Calculated properties

| formula | symmetry | system | theory | remark | result |
|---|---|---|---|---|---|
| β-trisilicon tetranitride | - | N-site As, 3-coordinate N site, mean N–Si bond length 1.74 Å, spin-only moments 1 μB (charge -3) and 0 μB (charge -4) | DD-r²SCAN | it has rearranged away from the named sites; one charge is never the lowest (negative U); an unsure charge correction; such values missed their lab check | relaxation energy (charge -3, from the geometry of charge -4) 1.03 eV; Huang Rhys factor (charge -3, from the geometry of charge -4) 38; effective phonon energy (charge -3, along the -3/-4 configuration coordinate) 23 meV; relaxation energy (charge -4, from the geometry of charge -3) 1.05 eV; Huang Rhys factor (charge -4, from the geometry of charge -3) 34; effective phonon energy (charge -4, along the -3/-4 configuration coordinate) 26 meV |
| adsorbed SiF₂ on the Ni-terminated (100) surface of δ-Ni₂Si (axis convention b < a < c) | - | - | rev-vdW-DF2 | - | zero-point energy change on adsorption 0.05 eV; net Bader charge on the adsorbate 0.21 e; work function change on adsorption (one adsorbate per 1.05 nm²) 0.63 eV; highest harmonic wavenumber of the adsorbate 833 cm-1 |
| amorphous In2O3 | - | O atom (bonded to 3 In at 2.12 to 2.17 Å), defect-free, quenched sample 3 | r²SCAN with semicore states | such values missed their lab check; a learned potential made the glass | quadrupole coupling C_Q of ¹⁷O 4.06 MHz |
| a-In–Ga–Zn–O with cation ratio In:Ga:Zn = 2:1:1 | - | In atom (bonded to 5 O; 3.51 Å from the defect) at interstitial H (charge -1; as H on metal; nearest metals In at 1.8 Å, In at 1.9 Å, Ga at 2.8 Å, In at 3.4 Å and Ga at 3.5 Å) | HSE06 on r²SCAN geometries | such values missed their lab check, which had only other elements; a learned potential made the glass; usually not the lowest form at this charge | quadrupole coupling C_Q of ¹¹⁵In -301 MHz |
| Zr(NMe2)4 adsorbed on bare InP(110) | - | not dissociated, surface concentration 0.68E14 cm-2 | RPBE-D3//r²SCAN+rVV10 | the same calculation in r2SCAN+rVV10 missed its lab check | adsorption energy (negative if bound) -1.62 eV |
| P42/mnm SnO₂ containing 8.6×10²⁰ Zr atoms/cm³ in place of 3.12% of the Sn atoms | - | non-SOC calculation, ordered array of neutral impurities, host at its undoped r2SCAN lattice constants | LAK on r²SCAN geometries | not checked against measurements | shift of the valence band edge on doping (aligned at the host's cores) -0.002 eV; spectral weight kept by the valence band edge 100 %; share of the valence band edge on Zr 0.0 %; shift of the conduction band edge on doping (aligned at the host's cores) 0.131 eV; spectral weight kept by the conduction band edge 95 %; share of the conduction band edge on Zr 0.4 % |
| a-In–Ga–Zn–O with cation ratio In:Ga:Zn = 4:2:3 | - | O atom (neighbours Zn at 1.94 Å (which has 4 O), In at 2.05 Å (5 O), In at 2.16 Å (5 O)), undefected host, quenched structure no. 1, broadening width 1 eV, energies corrected to reproduce the experimental peak in ZnO | r²SCAN with half a core hole | such values missed their lab check; a learned potential made the glass | peak energy of the O K-edge absorption (5th of 5 peaks) 546.0 eV |
| the reaction CH3NH2* → CH3NH* + H* on Ru(0001) | - | - | harmonic transition-state theory on r²SCAN+rVV10//rev-vdW-DF2 | the same calculation in rev-vdW-DF2 missed its lab check on barriers | log10 of the forward rate constant in s⁻¹ (200 °C) 1.7; log10 of the forward rate constant in s⁻¹ (300 °C) 3.7; log10 of the forward rate constant in s⁻¹ (400 °C) 5.0; log10 of the backward rate constant in s⁻¹ (300 °C, per site at unit coverages) 0.6; log10 of the reaction probability per collision from the gas (300 °C) -0.4 |
| isolated neutral Mo–Pt atom pair | - | lowest state found, impact parameter b = 0, vs. Ecm | scalar-relativistic LDA | not checked against measurements; lacks spin-orbit coupling, which matters here | distance of closest approach (at 1 eV) 1.735 Å; distance of closest approach (at 3 eV) 1.686 Å; distance of closest approach (at 10 eV) 1.569 Å; distance of closest approach (at 30 eV) 1.402 Å; distance of closest approach (at 100 eV) 1.175 Å |
| clean (111) surface of bixbyite Sc₂O₃ | - | reaction Sc(acac)2* + Hacac(g) → Sc(acac)3* + H* (on O) at a top Sc atom (originally bonded to 5 O), simulation cell with a 1.67 nm² cross-section parallel to the surface | rev-vdW-DF2//r²SCAN+rVV10 | not checked against measurements; a state may be metastable; the last uptake includes an O atom's return to its site | reaction energy of the ligand's uptake -0.64 eV |
| Hf(NMe2)4 adsorbed on a free monolayer of WS2 | - | not dissociated, surface concentration 0.72E14 cm-2 | HSE06-D3//r²SCAN+rVV10 | not checked against measurements | adsorption energy (negative if bound) -1.11 eV |
| (3OH + H₂O)/GaN(0001) with one adsorbate on each top-layer Ga | - | Mo atom (in ClMoO2; bonded to 2 O and Cl, and to 3 O of the surface) of the adsorbed product of the step O-H* + MoO2Cl2 → O-MoO2Cl* + HCl, surface coverage 0.95 nm⁻² | r²SCAN on r²SCAN+rVV10 geometries | the slab has an unscreened polarization field; the surface is metastable, as it has a lower form; the product may have lower forms | Bader charge of Mo (ground state) 2.65 e |
| amorphous Ga-Zn oxide (Ga:Zn = 2:1) | - | Ga atom (neighbours O at 1.81, 1.81, 1.92 and 1.93 Å; nearest metal Zn at 2.85 Å; 3.94 Å from the defect) at an O vacancy (charge +1; the missing O was bonded to 2 Ga and 1 Zn; nearest metals Zn at 1.6 Å, Ga at 1.7 Å, Ga at 2.7 Å, Ga at 3.2 Å and Ga at 3.5 Å) | LAK on r²SCAN geometries | a learned potential made the glass; this form is never the stable one in HSE06 | net s spin on the atom (in its PAW sphere) -0.001 electrons; net p spin on the atom (in its PAW sphere) -0.001 electrons; net d spin on the atom (in its PAW sphere) 0.001 electrons |
| AuAl | P2₁/m | single-crystalline, (011) top surface, I ∥ [100], specularity parameter p = 0 at all surfaces | r²SCAN + a Boltzmann size-effect model | not checked against measurements; its bulk resistivity comes from a calculation that missed its lab check | square-wire resistivity at 295 K (5 nm wide) 42.1 μΩ cm; square-wire resistivity at 295 K (10 nm wide) 30.9 μΩ cm; square-wire resistivity at 295 K (20 nm wide) 24.8 μΩ cm |
| reaction AlF* + H* → Al* + HF* on Al/Ir-terminated IrAl(110) | - | - | harmonic transition-state theory on optB88-vdW//rev-vdW-DF2 | the same calculation in rev-vdW-DF2 missed its lab check on barriers; no saddle was found on the path | log10 of the forward rate constant in s⁻¹ (200 °C, per site at unit coverages) -15.4; log10 of the forward rate constant in s⁻¹ (300 °C, per site at unit coverages) -10.4; log10 of the forward rate constant in s⁻¹ (400 °C, per site at unit coverages) -6.8 |
| pristine Co(0001) | - | reaction Hf(NMe2)4 → Hf(NMe2)3* + NMe2* (Hf(NMe2)4 = tetrakis(dimethylamido)hafnium) at a full inhibitor layer of acetylacetone (enol) (bound by Hacac → C5H7O2* + ½ H2; 2.7 per nm²), supercell area 1.47 nm², p_gas = 10 Pa | transition-state theory on optB88-vdW//r²SCAN+rVV10 | not checked against measurements; a structure isn't fully relaxed; from a constrained structure, not a true saddle; with estimated vibrations | log10 of the rate constant of the reaction from the adsorbed state in s⁻¹ (250 °C) -25.2 |